Simulation summary

| crystal | case | theory | remark | surface-normal component of the infrared intensity per cell [km/mol] |
|---|---|---|---|---|
| Si(111), with one H on each top Si atom | band of the scissor of CH2 bonded to C and N (mixed with the antisymmetric deformation of CH3 bonded to C; 2 modes per cell) at the reacting site after the step Si-H* + Hf(NEtMe)4 → Si-Hf(NEtMe)3* + HNEtMe, 1.2 nm² cell | rev-vdW-DF2 | not checked against measurements; the product may have lower forms | 0.8 |